{"compound": "a Si vacancy near the interface of HfO2/SiO2 on Si(110)", "system": "6.5 Å into the Si from interface 1, the upper (110) face of Si against SiO2, at a site bonded to 4 Si", "method": "HSE06", "remark": "one site in one model", "net spin moment (charge state -2) [μB]": 0.00, "shortest distance across the vacancy, Si-Si (charge state -2) [Å]": 2.56}